Computed values

Within HISS, tungsten on the tantalum site in tetragonal TaNi6Zn in P4/mmm, #123 (substitution level 1/4) is found to have a N(E) within ~0.4 eV of E_F of 0.379 states/eV per atom.
the (110) cubic TiNb surface in Pm-3m, #221 (9.1 Å thick) was studied in LDA, where its N(E) within ~0.2 eV of E_F equals 1.645 states/eV per atom.
Within r²SCAN, tetragonal Ca2Ag3Ga4Al in P-4m2, #115 is found to have an a-axis length of 4.184 angstrom and a c-axis length of 11.57 angstrom.
Within GAM, the (110) tetragonal Pd2NiAu surface in P4/mmm, #123 (7.9 Å thick) is found to have a N(E) within ~0.2 eV of E_F of 1.361 states/eV per atom, a DOS spin polarization near E_F of -81.57 % and a maximum atom-resolved spin moment of 0.993 Bohr magnetons.
A neutral missing nitrogen atom (next to 2 Ta) in orthorhombic LaTa2N4 in Cmcm, #63 (pure-element reservoirs, 42-atom supercell) was studied in r²SCAN, where its formation enthalpy equals 3.20 eV.
the (100) monoclinic Nb2Mo3 surface in C2/m, #12 (12.9 Å thick) was studied in r²SCAN, where its avg. NN distance r_NN equals 2.648 angstrom, its slab thickness d between the centres of the outermost atoms equals 11.40 angstrom and its shortest interatomic distance equals 2.548 angstrom.
A neutral tellurium antisite on the iodine site in monoclinic Ga2Te2BrI in Cm, #8 (simulation box of 36 atoms) was studied in r2SCAN+D4, where its total spin magnetic moment of the cell equals 1 Bohr magnetons and its maximum atom-resolved spin moment equals 0.409 Bohr magnetons.
Within r²SCAN, tungsten on the arsenic site in tetragonal TaAs in I41md, #109 (substitution level 1/18) is found to have a ΔE_sub of 4.53 eV.